First-principles data

PBE gives TiNbSi4 (Amm2) a density of states N(E) averaged over approximately EF ± 0.2 eV of 0.441 states/eV per atom.